Calculated properties

HISS run on gallium(III) nitride, vacancy–O complex (V_N–O_N), net magnetization 0 μB (q = +2), 1 μB (q = +1), metastable geometry for q = +2 (remark: the pair isn't bound at some charges; such barriers missed their lab check, and real ones can be far lower) finished: Marcus capture barrier (electron capture at charge +2) = 0.02 eV, classical capture barrier from the configuration-coordinate curves (hole capture at charge +1) = 1.47 eV, Marcus capture barrier (hole capture at charge +1) = 1.38 eV
DD-r2SCAN run on 4H-SiC in P63mc, N on C's site next to a vacancy of C, on the hexagonal site of C and the quasi-cubic site of C, net spin 0 μB at charge +1 and 1 μB at charge 0, in a metastable form at charge 0 (remark: a lower electronic state was found; such barriers missed their lab check, and real ones can be far lower) finished: Marcus capture barrier (electron capture at charge +1) = 0.11 eV, classical capture barrier from the configuration-coordinate curves (hole capture at charge 0) = 1.78 eV, Marcus capture barrier (hole capture at charge 0) = 0.97 eV
HISS run on monoclinic hafnium dioxide in P2_1/c, vacancy–Lu complex (V_O–Lu_Hf), oxygen site having 3 hafnium neighbours, mean distance 2.08 Å, excess of spin-up over spin-down worth 0 μB at charge +1 and 1 μB at charge 0, charge 0 relaxed to a metastable form (remark: such barriers missed their lab check, and real ones can be far lower) finished: Marcus capture barrier (electron capture at charge +1) = 0.06 eV
HISS run on elemental silicon, Se–Pt complex (Se_Si–Pt_Si), μ_tot(q = +2) = 0 μB, μ_tot(q = +1) = 1 μB (remark: such barriers missed their lab check, and real ones can be far lower) finished: Marcus capture barrier (electron capture at charge +2) = 1.30 eV, classical capture barrier from the configuration-coordinate curves (hole capture at charge +1) = 0.10 eV, Marcus capture barrier (hole capture at charge +1) = 0.11 eV